First-principles data

| formula | space group | case | method | result | observed |
|---|---|---|---|---|---|
| cubic ordered Mg0.75Zn0.25Se | P-43m, #215 | substitutional Te impurity at the Se site (Te_Se), with 12.5% tellurium | HSE06 | lattice constant a 5.954 Å; mean distance from the doped site to its 4 nearest neighbours 2.693 Å; change in volume per atom 3.196 % | - |
| Ba5As2 | C2/c | Sr substituting for Ba (4-fold site), 5% Sr | r²SCAN | lattice constant a 17.82 Å; lattice constant b 7.672 Å; lattice constant c 8.758 Å; mean distance from the doped site to its 4 nearest neighbours 3.298 Å; change in volume per atom -0.957 % | - |
| GaAl7As4Sb4 | R3 | - | r²SCAN | lattice constant a 10.28 Å; lattice constant c 12.60 Å | - |
| Bi2Sb4S4Te5 | - | substitutional Ge impurity at the Bi site (Ge_Bi) (next to 2 S and 4 Te) in a sheet, 1 of 4 replaced | PBEsol | lattice constant a 4.130 Å; lattice constant b 10.79 Å; height between the outermost atoms 7.297 Å; mean distance from the doped site to its 6 nearest neighbours 2.984 Å; change in area per atom -0.692 % | - |
| δ-AuSn | P6_3/mmc, #194 | substitutional Mg impurity at the Sn site (Mg_Sn), 1 of 16 replaced | r²SCAN | lattice constant a 4.340 Å; lattice constant c 5.591 Å; mean distance from the doped site to its 6 nearest neighbours 2.840 Å; change in volume per atom -1.048 % | - |
| tetragonal NbMo7 | P4/mmm, #123 | - | r²SCAN | lattice constant a 4.477 Å; lattice constant c 6.337 Å | - |
| wurtzite InN | P63mc | - | r²SCAN | lattice constant a 3.548 Å; lattice constant c 5.722 Å | a = 3.544 Å |
| Zr8RhPd3 | P4/mmm | Cd substituting for Pd (site 2 of 2), 1 in 12 | r²SCAN | lattice constant a 3.312 Å; lattice constant c 21.89 Å; mean distance from the doped site to its 8 nearest neighbours 2.994 Å; change in volume per atom 0.837 % | - |
| orthorhombic TaW2B4 | Immm, #71 | - | r²SCAN | lattice constant a 3.095 Å; lattice constant b 3.206 Å; lattice constant c 13.87 Å; density 14.28 g/cm³; mean distance to the nearest neighbour 2.047 Å; mean distance from B to its 2 nearest neighbours 1.825 Å | - |
| tetragonal Mg4CuO5 | I4/m, #87 | - | r²SCAN | lattice constant a 6.660 Å; lattice constant c 4.174 Å; density 4.318 g/cm³; mean distance to the nearest neighbour 2.082 Å; mean distance from Cu to its 6 nearest neighbours 2.124 Å | - |
| rhombohedral Ti5Al2CN2 | R-3m, #166 | - | r²SCAN | lattice constant a 3.017 Å; lattice constant c 48.15 Å | - |
| triclinic AsTeS2 | P1, #1 | substitutional I impurity at the S site (I_S) (site 1 of 4), with 6.25% iodine | r2SCAN+D3(BJ) | lattice constant a 4.607 Å; lattice constant b 5.850 Å; lattice constant c 8.859 Å; mean distance from the doped site to its 2 nearest neighbours 3.048 Å; change in volume per atom -0.523 % | - |